[PBE0-D3(BJ)] gaseous Ti(CF3)(NMe2)3: r(Ti-C) between the central atom and the ligand = 2.190 angstrom, r(Ti-N) between the central atom and the ligand = 1.874 angstrom, intrinsic atomic orbital charge on the central Ti = 1.25 e, Q_Bader of the central Ti = 2.05 e
[HSE06] InGaZnO4 (space group P2/m), Se on O's site, Ga and Zn ordered in rows, charge +3, spin 1/2, on the O site with 1 Ga and 3 In at a mean 2.15 Å, about C1 symmetry, nucleus: Se with 1 O at 1.84 Å, 2 In at 2.50 to 2.89 Å and 1 Ga at 2.63 Å, part of the defect and with the most spin (remark: this charge is never the stable one; the isotropic part lacks core polarization; in a test radical the isotropic part was over 25% off the all-electron value): Fermi contact hyperfine parameter a of ⁷⁷Se = 753 MHz, axial part b of the ⁷⁷Se hyperfine interaction (A∥ = a_iso + 2b) = 251 MHz
[r2SCAN+rVV10] M-phase (P21/c) HfO2 (011) film with 8 layers of metal ions and vacuum on both sides, surface loading of 1 NH3 for every 37 Å² of each face (remark: not checked against measurements; sensitive to the arrangement of H; the k-mesh can miss a band edge): mean IE of the two faces = 6.05 eV, electron affinity referenced to the mean vacuum level of the two surfaces = 1.48 eV, calculated bandgap (counting any surface states) = 4.57 eV
[r2SCAN+rVV10] adsorbed AsH3 on clean Pnma NiSi(010), with b the shortest cell edge, undissociated, 0.89 molecules/nm² (remark: the thin slab distorts; the surface is metastable, as it has a lower form; at best metastable, as a reacted form is lower in r2SCAN+rVV10): q_ads (Bader, net) = 0.12 e, adsorbate-induced work-function shift, Δφ = -0.53 eV
[rev-vdW-DF2//r2SCAN+rVV10] InMe3 adsorbed on bare α-quartz SiO2(0001), closed by siloxane bridges, undissociated, 0.70 molecules/nm² (remark: not checked against measurements): adsorption energy E_ads (negative = exothermic) = -0.44 eV
[r2SCAN+rVV10 on rev-vdW-DF2 geometries] (100)-oriented silicon (2x1 reconstruction, each dimer atom passivated by one hydrogen atom), ordered monolayer of the alkyne C12H5F17 (Si-H* + R-C≡CH → Si-CH=CHR*, R = 1H,1H,2H,2H-perfluorodecyl), 2.26 molecules/nm², 2 per cell (remark: not checked against measurements): SAM formation energy per molecule vs the unfunctionalized surface and gas-phase precursor (negative if exothermic) = -2.89 eV
[RPBE ΔSCF on r2SCAN+rVV10 geometries] clean Co(0001), surface Co atom (bonded to 9 Co, and to 2 C of the adsorbate; 0.1 Å above the adsorbate-free surface's top heavy atom) beside the adsorbed product of the step aniline → NHPh* + H* (aniline dissociates at a bond to H), adsorbed at a surface density of 1.19 × 10¹⁴ per cm² (remark: its lab check passed, but had no case like this; the product may have lower forms; about the mean of a spin-split line): ΔE_B(Co 2p3/2) relative to the substrate line = -0.10 eV
[HSE06 on r2SCAN+rVV10 geometries] wurtzite GaN with 8.33% Zn and 8.33% Hf on the cation sublattice, fully relaxed, one Ga40Zn4Hf4N48 SQS, lowest unconstrained polarization switching pathway found for 48 f.u. (remark: not checked against measurements): ferroelectric switching barrier = 93.0 meV per formula unit
[r2SCAN+rVV10] bare monoclinic ZrO2(-111), etch step CF3I(g) → CF3 (on 1 O and 1 Zr) + I (on 2 Zr) (CF3I breaking its C-I bond), 1.33 nm² cell (remark: not checked against measurements): energy of adsorption before reaction (negative = favourable) = -0.71 eV, reaction energy ΔE_r (product relative to isolated reactants) = -2.97 eV
[r2SCAN+rVV10] rock salt-type GaN:Mg,Nb (8.33% Mg, 4.17% Nb, relative to all cations), zero external stress, random alloy modelled by one Ga42Mg4Nb2N48 SQS: mean Bader charge on Ga atoms = 1.75 e, mean Bader charge on Nb atoms = 2.50 e, mean Bader charge on Mg atoms = 1.72 e, mean Bader charge on N atoms = -1.78 e
[PBEsol on r2SCAN+rVV10 geometries] Ruddlesden-Popper Sr3Ti2O7 with 2 La for Sr and 2 Al for Ti in 2 formula units, lowest arrangement found, stress-free, space group Cmcm, the ideal Ruddlesden-Popper cell's axes a ≤ b (remark: not checked against measurements): avg. Al Born effective charge (BEC, aa component) = 3.76 e, ⟨Z*_bb⟩ of Al = 3.76 e, average Born effective charge of Al along the c axis = 3.13 e, avg. Ti Born effective charge (BEC, aa component) = 5.32 e, ⟨Z*_bb⟩ of Ti = 5.32 e, average Born effective charge of Ti along the c axis = 4.94 e
[HSE06 on r2SCAN+rVV10 geometries] cation-codoped polar orthorhombic ZrO2 containing Ca (3.12% of cation sites) and Mo (3.12% of cation sites), cell relaxed to zero stress, single Zr30CaMoO64 SQS, all units switched together through Pbcm, oxygen penetrating the cation planes: calculated bandgap (at the transition state) = 3.15 eV
[PW6B95-D3(BJ)//ωB97X-D3(BJ)] the gas-phase abstraction Ru(PhEt)(chd) + H → Ru(cyclo[CH2CHCHCHCHCH])(PhEt) + H2, PhEt: ethylbenzene, chd: 1,3-cyclohexadiene (remark: the same calculation in ωB97M-V missed its lab check on activation energies): enthalpic barrier at 298 K from infinitely separated reactants along the doublet reaction path = 1.3 kJ mol⁻¹
[r2SCAN+rVV10] wurtzite AlN alloyed with Lu at 33.3% of the cation sites, fully relaxed, one Al32Lu16N48 SQS, lowest unconstrained polarization switching pathway found for 48 f.u.: cell volume per cation at the saddle point = 24.59 Å3, c/a ratio at the saddle point = 1.540, calculated bandgap (at the transition state) = 3.25 eV
[LAK on r2SCAN geometries] amorphous In-Ga oxide (In:Ga = 2:1), O atom (bonded to 4 In at 2.17 to 2.47 Å), defect-free, quenched sample 1 (remark: such values missed their lab check; a learned potential made the glass): oxygen-17 quadrupolar coupling C_Q = -1.94 MHz
[DD-r2SCAN] CuAu-type InGaAs2, H_i, ordered alloy, ground-state structure in each charge state (remark: not checked against measurements): relaxation volume of the defect with charge +1, electron chemical potential at the VBM = 14.6 Å3, relaxation volume ΔV_rel of the +1 charge state, Fermi energy at the conduction band edge = 30.5 Å3, dE_f/dε_∥ ((001) biaxial strain, tension positive, charge state +1, E_F = E_VBM) = -109 meV/%, lower limit over orientations of the formation energy vs. tensile strain slope, [100] uniaxial stress in the tetragonal setting, charge +1, Fermi energy at the valence band edge = -74 meV/%, max. dE_f/dε over orientations (uniaxial stress ∥ [100], tetragonal cell, tensile ε > 0, q = +1, E_F = E_VBM) = -33 meV/%
[r2SCAN+rVV10 + harmonic transition-state theory on rescaled rev-vdW-DF2 geometries and vibrations] outward transport of oxygen atoms at the NiSi2 (111) facet terminated by silicon, 2.0 O atoms/nm², from the lowest-energy site at a depth of 2.58–5.16 Å to the lowest-energy site within 2.58 Å below the surface (remark: not checked against measurements; a whole plane shifted sideways, so it may depend on the slab's size): log10 k (k in s⁻¹) at 200 °C = 3.4, log10 k (k in s⁻¹) at 300 °C = 5.1, log10 k (k in s⁻¹) at 400 °C = 6.2
[rev-vdW-DF2] reaction RuCp(CO)2* → RuCp(CO)* + CO* on Ru(10-15) (remark: this method puts whole depositions too far uphill): Δ_rE for separately adsorbed species = -0.68 eV
[r2SCAN-D4//PBE0-D3(BJ)] gas-phase reaction AlH2(OEt) → AlH + EtOH (remark: not checked against measurements): ΔH‡_298K for a single step = 279.8 kJ mol⁻¹
[ωB97M-V//ωB97X-D3(BJ)] gas-phase dissociative ionization e⁻ + SiI(OMe)2 → Si(OMe)2⁺ + I + 2 e⁻ (remark: not checked against measurements): thermodynamic threshold (T = 0 K) = 9.70 eV
[harmonic transition-state theory on RPBE//rev-vdW-DF2] reaction Al(acac)(CH3)2* → Al(CH3)2* + acac* on Mo(321), acac: acetylacetonate (remark: the barrier may be far too high, as the path may not begin at the reactant's lowest pose): log10(k_f/s⁻¹) at 200 °C = 4.2, log10(k_f/s⁻¹) at 300 °C = 5.8, log10(k_f/s⁻¹) at 400 °C = 7.0, 300 °C reverse rate constant per site at unit coverages, log10(k/s⁻¹) = 4.7, log10 of the reactive uptake coefficient per gas-surface collision at T = 300 °C = -1.6
[r2SCAN-D4//ωB97X-D3(BJ)] electron-induced ion-pair dissociation of gaseous GaCl(PH3) into PH3⁺ and GaCl⁻ (remark: not checked against measurements): thermodynamic threshold (T = 0 K) = 9.51 eV
[HSE06 (partly with r2SCAN force constants) + T-matrix and Boltzmann transport] beta-Ga2O3 (space group C2/m), Sc on Ga's site, octahedral Ga site, neutral, 1e20 defects/cm³ (remark: the same calculation in r2SCAN missed its lab check; the longest shear waves are probably too slow): average phonon-defect scattering rate at 1 THz due to the mass difference only = 0.0097 ns⁻¹
[r2SCAN ΔSCF] amorphous indium gallium zinc oxide with an atomic ratio of In:Ga:Zn = 1:1:2, O atom (neighbours Zn at 1.89 Å (which has 4 O), Zn at 1.98 Å (3 O), Zn at 2.05 Å (4 O), Zn at 2.27 Å (4 O); 2.54 Å from the defect) at an O vacancy holding two H (charge 0; as two H on metals; the missing O was bonded to 1 In and 3 Zn; nearest metals Zn at 1.8 Å, In at 2.1 Å, Zn at 2.1 Å, Zn at 2.6 Å and Zn at 3.5 Å) (remark: not checked against measurements; a learned potential made the glass): O 1s binding energy relative to the average for oxygen in the defect-free film = 0.15 eV
[r²SCAN] β-trisilicon tetranitride, As_Si, overall spin moment 0 μB when the defect charge is +1, 1 μB when it is 0 (remark: one charge is never the lowest (negative U); such barriers missed their lab check, and real ones can be far lower): classical e⁻ capture barrier (CCD curve crossing, q_initial = +1) = 0.23 eV, Marcus activation energy for electron capture by the defect in charge state +1 = 0.07 eV, classical barrier to hole trapping by the defect in charge state 0, from configuration-coordinate curves = 0.42 eV, hole capture barrier from Marcus theory (initial charge state 0) = 0.36 eV
[HSE06] Sn on O's site in free-standing monolayer SnO (remark: the same atoms are lower as another defect; such values missed their lab check): donor level (+/0) above E_v = 1.34 eV, donor level (+/0) below E_c = 2.65 eV, (+1/0) charge transition level relative to the vacuum level = -4.76 eV, acceptor level (0/-) above E_v = 2.42 eV, acceptor level (0/-) below E_c = 1.57 eV, (0/-1) charge transition level relative to the vacuum level = -3.68 eV
[binary-encounter-Bethe (BEB) theory on Hartree-Fock orbitals with an ωB97M-V threshold] gaseous Li(MeCp), name: (methylcyclopentadienyl)lithium (remark: not checked against measurements): total electron-impact ionization cross section at 8 eV = 0.103 Å², total electron-impact ionization cross section at 10 eV = 1.18 Å², total electron-impact ionization cross section at 12 eV = 2.15 Å², total electron-impact ionization cross section at 15 eV = 3.79 Å², total electron-impact ionization cross section at 20 eV = 7.13 Å², total electron-impact ionization cross section at 30 eV = 11.8 Å²
[rev-vdW-DF2] bare wurtzite ZnO(10-10), ordered monolayer of the thiol C8H18S (R-SH → RS* + H*, R = octyl, H* on a surface anion), 3.98 molecules/nm², 2 per cell (remark: this kind of calculation missed its lab check; such changes were mostly too negative): work function change upon coating (vacuum level shift, no band bending) = -0.78 eV
[LAK on r2SCAN geometries] non-crystalline Ga-Zn oxide of metal composition Ga:Zn = 5:1, O vacancy (charge +1; the missing O was bonded to 3 Ga; nearest metals Ga at 1.8 Å, Ga at 2.1 Å, Ga at 2.6 Å, Ga at 3.1 Å and Ga at 3.1 Å) (remark: not checked against measurements; a learned potential made the glass; this form is never the stable one in HSE06): standard deviation of the complete electron paramagnetic resonance line shape from hyperfine coupling to indium, gallium and hydrogen nuclei = 176.5 mT, residual In, Ga and H hyperfine-induced ESR width without the dominant nucleus (SD of the full spectrum about its centre) = 3.7 mT, spin participation number divided by the number of atoms in the cell (N ≈ 170) = 0.020
[rev-vdW-DF2] reaction N2* → 2 N* on Si-terminated HfSi(210) (axes b < c < a) (remark: not checked against measurements): Δ_rE for separately adsorbed species = -1.96 eV
[r2SCAN+rVV10//rev-vdW-DF2] breakup of surface-bound SiF2 into surface-bound SiF and F fragments on (021)-oriented, Si-terminated C49 TiSi2 (crystal axes chosen so that a < c < b) (remark: the same calculation in rev-vdW-DF2 missed its lab check): forward barrier E_a,fwd, referenced to the adsorbed reactant = 0.95 eV, transition-state energy referenced to the vapour-phase reactant = -1.45 eV
[RPBE//r2SCAN+rVV10] clean AlN(11-20), reaction Mg (adatom) + Al (top layer) → Mg (top layer) + Al (adatom) (an adatom's exchange into the top layer), 1.07 nm² cell (remark: not checked against measurements): energy change of the reaction = 0.52 eV